Rb2MgWO2(AsO4)2 (P1), (101) facet, on: cation by DFT-r2SCAN → cation-site NH3 adsorption energy -1.10 eV